Calculated properties

bare Mo(110) versus amorphous Si3N4 with 4.3 NH2 and 4.3 NH per nm², initial uptake of Mo(C6H6)2 after the inhibitor (dimethylamino)trimethylsilane (100 Pa; a layer with a one-molecule gap in each cell wherever it stays), p_precursor = 10 Pa
functional: transition-state theory on r²SCAN+rVV10 (no better than guessing on published processes)
remark: this method missed its lab check on sticking probabilities; first steps on ideal surfaces, not a film's selectivity; one patch of a glass that a learned potential made; the limits are for a further step that takes 1 s or no time; the slab has a lower form; this approach missed its lab check on selectivity; uptake on Mo(110) may be too high; uptake on Si3N4 may be too low
lower estimate of log10 of the relative uptake rate, Mo(110) vs. Si3N4, at T = 150 °C: 16.8
lower estimate of log10 of the relative uptake rate, Mo(110) vs. Si3N4, at T = 250 °C: 14.5
lower estimate of log10 of the relative uptake rate, Mo(110) vs. Si3N4, at T = 350 °C: 13.0
maximum log10 ratio of uptake rates, Mo(110) over Si3N4, at 150 °C (upper bound): 20.4
maximum log10 ratio of uptake rates, Mo(110) over Si3N4, at 250 °C (upper bound): 17.4
maximum log10 ratio of uptake rates, Mo(110) over Si3N4, at 350 °C (upper bound): 15.2